Calculated properties

- Cu2SnTe3 in Cm, Si substituting for Sn, 1 in 5: DFT (r2SCAN) near-Fermi-level density of states (DOS, window half-width ≈ 0.4 eV) 0.160 states/eV per atom
- orthorhombic Pd2S3 in No. 59: HSE06+D3 a 5.712 angstrom, cell length b 5.800 angstrom, length of lattice vector c 6.398 angstrom, ρ 4.842 g/cm³, average nearest-neighbour interatomic distance 2.228 angstrom, mean interlayer distance 6.398 angstrom
- hexagonal Y3Ir2In4 in No. 174, gold substitutional on iridium (AuIr) (next to 3 In and 6 Y), with 16.7% gold: HISS near-Fermi-level density of states (DOS, window half-width ≈ 0.4 eV) 0.422 states/eV per atom
- cubic lanthanum stannate in No. 227, chromium substitutional on tin (CrSn), 1 out of 8: hybrid DFT (HSE06) calculated widest band gap in the vicinity of the Fermi level 2.681 eV, calculated ε(lowest unoccupied) − ε(highest occupied) 2.681 eV, total spin moment m_s of the cell 2 μ_B, largest atomic spin magnetic moment 1.857 μ_B [measured: undoped La2Sn2O7 (pyrochlore, Fd-3m): band gap 4.3 eV]
- monoclinic Mg4Pt2Ag5Pd in No. 8: DFT (r2SCAN) enthalpy of formation -0.35 eV/atom
- Nb in Im-3m, Al substituting for Nb, 1 in 32: DFT-PBEsol substitution energy E_sub -0.78 eV
- monoclinic ordered Sn0.5Ge0.5Se0.75Te0.25 in No. 6, iodine substitutional on selenium (ISe) (site 4 of 6), 1 out of 12: r2SCAN+rVV10 substitution energy E_sub 0.74 eV
- tetragonal NiCuZnAl in No. 99, (1 1 0) surface, 4.1 Å thin film: hybrid DFT (HSE06) (remark: doubtful: it includes the strain energy of another functional's geometry) specific surface energy 1.44 J m-2